Computed values

At the r²SCAN level, the (102) surface of InAlBi2 in I-42d (remark: on (102), N next to Al, H to Bi) shows a r2SCAN E_act for NH3_ads dissociation of 1.60 eV, a r2SCAN E_act for surface dissociation of NH3 (gas-phase initial state) of 0.32 eV, a dissociative chemisorption energy of NH3 with fragments on neighbouring sites at the r²SCAN level of -0.28 eV and a NH3 dissociation TS energy (r2SCAN) of 0.317 eV.

According to the study of a defect (r2SCAN+rVV10, against HSE06's band edges), Cu vacancy in KLa2CuSe4 in Cmcm has an energy of formation of the defect with the Fermi energy at the gap centre, in the growth limit that favours it of 0.63 eV.

According to rev-vdW-DF2, Se48 Si23 Sn1 in C2 has a volume per atom of 28.0 Å³ per atom.

According to r2SCAN+rVV10, In2 Sn1 Te1 in P4/nmm has a theoretical bandgap energy of 0.00 eV.

According to r²SCAN, Ge1 La1 Ti1 (001) in P4/nmm has an electron work function of 2.51 eV.

At the GW (G₀W₀@r2SCAN) level, Mg2 Te3 Zn1 in Cc (start: r²SCAN) shows a theoretical bandgap energy of 3.51 eV.

According to RPBE, Pd5 Ta1 (010) in Cmmm has an oxygen adsorption energy calculated with the RPBE functional of 1.52 eV, a ΔE_ads(CO) at the RPBE level of -0.77 eV and a difference in adsorption energy (O minus CO) calculated with the RPBE functional of 2.299 eV.

At the r²SCAN level, Ir1 La4 Sb2 Y1 in Pnma (spin-paired calculation) shows a crystal density of 7.36 g/cc, a cohesive energy (E_coh) of 5.07 eV/atom and a DOS at the Fermi level of 0.754 per eV per atom.

According to r²SCAN, the (102) surface of Mg8Hg16Cd7GeS32 in I-42m has a surface energy per unit area of 0.45 J/m².

According to r2SCAN+rVV10, Sc5SbSe5 in C2/m has an elongation of the Wulff shape of 1.03, an ECS flatness of 1.14, a proportion of the equilibrium particle surface occupied by the dominant facet type of 36 %, a weighted surface energy of the Wulff shape of 0.625 J/m², a formation energy of a 5 nm nanoparticle of -1.647 eV/atom and a degree of sphericity of the equilibrium crystal habit of 0.81.

According to r²SCAN, B2 Ni1 O6 Sn1 in R-3 has a volume per atom of 9.4 Å³ per atom.

According to HSE, Ca3 Li4 P4 in Immm has a theoretical minimum direct band gap of 0.80 eV, a crystal density of 2.32 g/cc and a decomposition energy (negative if stable) of -1 meV/atom.